DFT results

1. CHCHCHC + O → CCHCHC + OH reaction with all species adsorbed on Ir(100): r²SCAN+rVV10//rev-vdW-DF2 (remark: the same calculation in rev-vdW-DF2 missed its lab check) reaction barrier referenced to the separately adsorbed reactants 0.75 eV
2. the reaction CHCCHCHO* + O* → CHCCHCO* + OH* on Rh(100): rev-vdW-DF2 (remark: this method missed its lab check) reaction barrier referenced to the separately adsorbed reactants 1.43 eV
3. the reaction Ti(N(CH3)2)2Cl2* + H* → Ti(N(CH3)2)Cl2* + HN(CH3)2* on Si-terminated C54-TiSi2(111) precovered with 13.9 H per nm², 1.36 nm² cell: r²SCAN+rVV10//rev-vdW-DF2 (remark: the same calculation in rev-vdW-DF2 missed its lab check on clean surfaces' barriers; the surface itself rearranges; the layer rearranges into a higher form than its reference, and a lower one may exist; may include a further rebuilding of the surface; the barrier may be too low, as DFT didn't follow the whole path; DFT didn't follow the whole path) reaction barrier referenced to the separately adsorbed reactants 1.39 eV
4. reaction TaI5* + H* -> TaI4* + HI* on aluminum-terminated Al3Ta(110) precovered with 17.2 H/nm², 1.4 nm² surface supercell: RPBE//rev-vdW-DF2 (remark: the surface itself rearranges; it may split as it lands; the barrier may be too high, as the path starts above the reactants' lowest state; the layer rearranges into a higher form than its reference, and a lower one may exist; the search may have missed a lower arrangement of the layer; may include a further rebuilding of the surface; the path's real top is probably higher; only an estimate, as no saddle converged) reaction barrier referenced to the separately adsorbed reactants 3.26 eV
5. reaction Ni(tmeda)Cl2* + Al(CH3)3* → Ni(tmeda)Cl* + Al(CH3)3Cl* on Ni(111), tmeda: tetramethylethylenediamine: r²SCAN+rVV10//rev-vdW-DF2 (remark: the same calculation in rev-vdW-DF2 missed its lab check; the path may rise further; only an estimate, as no saddle converged; the top lies below the separated reactants or products) reaction barrier referenced to the separately adsorbed reactants -0.24 eV
6. reaction AlCl2* + CuCl* → AlCl3* + Cu* on Al/Cu-terminated η2-CuAl(001) (axes b < c < a): RPBE//rev-vdW-DF2 (remark: the saddle is only one stage's, and another may be higher; DFT didn't follow the whole path) reaction barrier referenced to the separately adsorbed reactants 0.13 eV
7. Pt(CH3)2(CO)2 + O → Pt(CH3)2(CO) + CO2 reaction with all species adsorbed on Pt(111): r²SCAN+rVV10//rev-vdW-DF2 (remark: the same calculation in rev-vdW-DF2 missed its lab check) reaction barrier referenced to the separately adsorbed reactants 1.04 eV
8. *NH2 + *O → *NH + *OH on the mixed Hf/N-terminated HfN(100) surface: optB88-vdW//rev-vdW-DF2 (remark: the same calculation in rev-vdW-DF2 missed its lab check) reaction barrier referenced to the separately adsorbed reactants 0.52 eV
9. the reaction MoCp(CO)2(NO)* + O* → MoCp(CO)(NO)* + CO2* on Mo(110) precovered with 4.6 O per nm², 1.75 nm² cell: optB88-vdW//rev-vdW-DF2 (remark: the same calculation in rev-vdW-DF2 missed its lab check on clean surfaces' barriers; the barrier may be too high, as the path starts above the reactants' lowest state) reaction barrier referenced to the separately adsorbed reactants 3.10 eV
10. reaction NiCp2* + H* → Ni(Cp)* + CpH* on Al-terminated Ni2Al3(10-11): optB88-vdW//rev-vdW-DF2 (remark: the same calculation in rev-vdW-DF2 missed its lab check; the path may rise further; only an estimate, as no saddle converged) reaction barrier referenced to the separately adsorbed reactants 1.91 eV
11. adsorbed NH3 reacting with adsorbed F to give adsorbed NH2 plus adsorbed HF on the ZrSi2(021) surface (axes c < a < b) terminated by Si: RPBE//rev-vdW-DF2 reaction barrier referenced to the separately adsorbed reactants 1.08 eV
12. reaction Al(C2H5)3Cl* + ZrCpCl2* → Zr(C2H5)CpCl2* + Al(C2H5)2Cl* on Al-terminated D023-ZrAl3(110): r²SCAN+rVV10//rev-vdW-DF2 (remark: the same calculation in rev-vdW-DF2 missed its lab check; further bonds break past the saddle) reaction barrier referenced to the separately adsorbed reactants 1.39 eV
13. step NH3* + O* → NH2* + OH* on Mo5Si3(110) with Si termination: rev-vdW-DF2 (remark: this method missed its lab check; the barrier may be too low, as DFT didn't follow the whole path) reaction barrier referenced to the separately adsorbed reactants 0.88 eV
14. reaction Si3H8* + Br* -> SiH3SiH2SiH2* + HBr* on silicon-terminated NbSi2(10-12) precovered with 6.5 Br/nm², 1.53 nm² surface supercell: rev-vdW-DF2 (remark: this method missed its lab check on clean surfaces' barriers; the surface itself rearranges; an adsorbed state may be short-lived; the layer rearranges into a higher form than its reference, and a lower one may exist; only an estimate, as no saddle converged) reaction barrier referenced to the separately adsorbed reactants 2.14 eV, reverse reaction barrier with respect to separately adsorbed products 1.70 eV
15. Ni(tmeda)Cl2* + Al(C2H5)3* -> Ni(tmeda)Cl* + Al(C2H5)3Cl* on the Al-terminated (100) surface of NiAl, tmeda: tetramethylethylenediamine: r²SCAN+rVV10//rev-vdW-DF2 (remark: the same calculation in rev-vdW-DF2 missed its lab check; the barrier may be far too high, as the path may not begin at the reactant's lowest pose) reaction barrier referenced to the separately adsorbed reactants 0.93 eV
16. formation of Al(CH3CH(CH2)CH3)3Cl* and RuCl3* from Al(CH3CH(CH2)CH3)3* and RuCl4* on the Al termination of RuAl(100): RPBE//rev-vdW-DF2 (remark: a lower minimum lies just before the saddle; further bonds break past the saddle) reaction barrier referenced to the separately adsorbed reactants 0.67 eV